DFT results

| Compound | Space group | Case | Method | Remark | Result | measured |
|---|---|---|---|---|---|---|
| Li1 O4 Rb1 W1 | No. 173 | - | GW (G0W0@HSE06) | - | calculated band gap 7.3 eV | - |
| Co3 Fe4 Pd1 | No. 139 | - | BEEF-vdW | doubtful: it includes the strain energy of another functional's geometry | formation energy 0.0 eV/atom | - |
| tetragonal PtS | - | - | DFT-HSE06 | - | calculated smallest direct gap 1.712 eV | optical gap = 0.8 eV (tetragonal, B17, polycrystal) |
| Ti2NbCo4Ge4 | Immm | -0.75% biaxial strain in the (010) plane | PET-OMAD-S (machine-learned potential) | - | energy relative to the unstrained cell 1.497 meV/atom; mean in-plane stress, positive in tension -2.348 GPa | - |
| Cr1 N3 Nb2 | No. 139 | - | PET-OMat-S (machine-learned potential) | - | lowest optical phonon at the zone centre (negative if imaginary) -144.9 cm⁻¹ | - |
| Co3Ga | I4/mmm | - | RPA@PBEsol | doubtful: it includes the strain energy of another functional's geometry | formation energy -0.1 eV/atom | - |
| Ag1 La4 Pd1 Sn8 | No. 8 | - | DFT-PBEsol | - | volume 27 Å³/atom | - |
| BeMg4S5 | R3m | - | PET-OMat-S (machine-learned potential) | - | volume 21 Å³/atom | - |
| Mg1 Pb4 S1 Se4 | No. 87 | at 6 GPa | AM05 | - | hole mass (harmonic mean over directions) 0.166 m_e | - |
| C14H12Ag2F6N4O4 | No. 2 | - | r2SCAN+D3(BJ) | - | lattice constant a 6.609 Å; lattice constant b 7.696 Å; lattice constant c 8.500 Å; density 2.424 g/cm³; mean distance to the nearest neighbour 1.227 Å | - |
| Ru1 V7 | No. 139 | - | DFT-HSE06 | - | density of states within about 0.2 eV of the Fermi level 0.797 states/eV per atom | - |
| ordered SnCdS1.5Te0.5 | No. 99 | - | MACE-MPA-0 (machine-learned potential) | - | formation energy -0.4 eV/atom | - |
| C12H12Br2Cl2CuN2 | No. 2 | +1.5% biaxial strain in the (001) plane | HSE06+D3 | - | magnetic moment 0.0 μB/atom | - |
| C16H4F6P2Te2 | P-1 | - | r2SCAN+D3(BJ) | - | density 2.598 g/cm³; mean distance to the nearest neighbour 1.362 Å; lattice constant a 4.062 Å; lattice constant b 6.221 Å; lattice constant c 16.17 Å; mean distance from the Te site to its 2 nearest neighbours 2.073 Å | - |
| As1 Ga8 N4 P2 Sb1 | No. 8 | - | HSEsol | - | density of states within about 0.4 eV of the Fermi level 0.078 states/eV per atom | - |
| Ir1 Ni3 Ru4 | No. 10 | - | DFT-HSE06 | - | calculated band gap 0.0 eV | - |